Computed values

[DFT (PBEsol)] hexagonal Ru [P6₃/mmc, #194], close-packed steps, alternately of type A and type B, between (0001) terraces, stepped (011̄9) face without reconstruction, monolayer steps, 10.5 Å terrace width, two alternating step edges averaged (remark: such dipoles came out smaller than the few measured ones): step dipole moment per repeat unit (positive when it reduces the work function) = 0.199 D
[RPBE on rescaled PBEsol geometries] CoSi₂, B step edge (close-packed, triangular microfacet) on the (111) face, CaF₂ structure, non-reconstructed, from vicinal (553) with monolayer steps separated by 14.1 Å terraces, complete Si–Co–Si sandwich on top, step-edge termination with the third lowest PBEsol energy midway between the Si-rich and Co-rich limits, fewest neighbors on Co (4), 1 fewer Si per edge repeat than bulk and terraces account for (remark: such dipoles came out smaller than the few measured ones): step dipole moment per repeat unit (positive when it reduces the work function) = 0.537 D
[DFT (PBEsol)] NiSi₂, B step edge (close-packed, triangular microfacet) on the (111) face, fluorite structure, unreconstructed, terrace ending in a whole Si-Ni-Si layer, one layer high, from the vicinal (110) surface with terraces 4.4 Å wide, second lowest-energy edge termination in PBEsol at midway chemical potentials, whose least coordinated atom is Ni with 4 neighbours, with 1 fewer Si atom per period than the crystal and its terraces would have (remark: rough, as it depends on the slab's thickness; such dipoles came out smaller than the few measured ones): step dipole moment per repeat unit (positive when it reduces the work function) = -0.047 D
[r2SCAN+rVV10 on rescaled PBEsol geometries] hexagonal Co [P6₃/mmc, #194], [11̄00]-oriented open step edge on the (0001) face, stepped (112̄4) face without reconstruction, monolayer steps, 2.5 Å terrace width, two alternating step edges averaged (remark: such dipoles came out smaller than the few measured ones): step dipole moment per repeat unit (positive when it reduces the work function) = 0.251 D
[r2SCAN+rVV10 on rescaled PBEsol geometries] cubic Ir [Fm3̄m, #225], B step edge (close-packed, triangular microfacet) on the (111) face, no reconstruction, monolayer-high, from the (331) vicinal surface with 5.5 Å wide terraces (remark: such dipoles came out smaller than the few measured ones): step dipole moment per repeat unit (positive when it reduces the work function) = 0.191 D
[LDA on rescaled PBEsol geometries] cubic Cu [Fm3̄m, #225], [11̄0]-oriented step edge on the (110) face, no reconstruction, monolayer-high, from the (5 5 1̄) vicinal surface with 8.9 Å wide terraces (remark: rough, as it depends on the slab's thickness; such dipoles came out smaller than the few measured ones): step dipole moment per repeat unit (positive when it reduces the work function) = -0.014 D
[RPBE on rescaled PBEsol geometries] ScAl₃, close-packed A-step edge (square microfacet) on the (111) face, L12 structure, unreconstructed, one layer high, from the vicinal (223) surface with terraces 11.6 Å wide, second lowest-energy edge termination in PBEsol at midway chemical potentials, whose least coordinated atom is Al with 7 neighbours, with 0.33 fewer Sc atoms per period than the crystal and its terraces would have (remark: such dipoles came out smaller than the few measured ones): step dipole moment per repeat unit (positive when it reduces the work function) = 0.281 D
[r2SCAN+rVV10 on rescaled PBEsol geometries] WSi₂, [11̄0]-oriented step edge on the (110) face, C11b structure, unreconstructed, one layer high, from the vicinal (1 1 -1) surface with terraces 7.8 Å wide, lowest-energy edge termination in PBEsol at midway chemical potentials, whose least coordinated atom is Si with 5 neighbours, with 1 more Si atom per period than the crystal and its terraces would have (remark: such dipoles came out smaller than the few measured ones): step dipole moment per repeat unit (positive when it reduces the work function) = -0.112 D
[r2SCAN+rVV10 on rescaled PBEsol geometries] cubic AlRu [Pm3̄m, #221], step running parallel to [011] on Al-terminated (100) terraces, unreconstructed, one layer high, from the vicinal (2 -1 1) surface with terraces 4.2 Å wide, third lowest-energy edge termination in PBEsol at midway chemical potentials, whose least coordinated atom is Ru with 8 neighbours, with 1 fewer Al atom per period than the crystal and its terraces would have (remark: run without spin, though a magnetic state lies lower; such dipoles came out smaller than the few measured ones): step dipole moment per repeat unit (positive when it reduces the work function) = -0.823 D
[DFT (PBEsol)] cubic AlNi [Pm3̄m, #221], [11̄0]-oriented step edge on the (110) face, unreconstructed single-layer step, vicinal (5 5 1̄) surface, terrace width 14.3 Å, most stable edge termination in PBEsol at mid-range chemical potentials, lowest-coordinated atom 7-fold Al, excess of 0.5 Al atoms per period relative to bulk plus terraces (remark: such dipoles came out smaller than the few measured ones): step dipole moment per repeat unit (positive when it reduces the work function) = 0.213 D
[RPBE on rescaled PBEsol geometries] MoSi₂, [11̄1]-oriented step edge on the (110) face, C11b structure, unreconstructed, one layer high, from the vicinal (2 1 -1) surface with terraces 5.9 Å wide, third lowest-energy edge termination in PBEsol at midway chemical potentials, whose least coordinated atom is Mo with 5 neighbours, with 1 fewer Si atom per period than the crystal and its terraces would have (remark: such dipoles came out smaller than the few measured ones): step dipole moment per repeat unit (positive when it reduces the work function) = 0.380 D
[r2SCAN+rVV10 on rescaled PBEsol geometries] TiN [Fm-3m], A step (close-packed, with a square microfacet) on the N-ended (111) surface, unreconstructed, one layer high, from the vicinal (223) surface with terraces 12.0 Å wide, lowest-energy edge termination in PBEsol at midway chemical potentials, whose least coordinated atom is N with 3 neighbours, with 0.33 fewer N atoms per period than the crystal and its terraces would have (remark: such dipoles came out smaller than the few measured ones): step dipole moment per repeat unit (positive when it reduces the work function) = 1.101 D
[r2SCAN+rVV10 on rescaled PBEsol geometries] Mo [Im-3m], step along [1-10] on the (110) surface, unreconstructed, one layer high, from the vicinal (5 5 -2) surface with terraces 7.8 Å wide (remark: such dipoles came out smaller than the few measured ones): step dipole moment per repeat unit (positive when it reduces the work function) = 0.442 D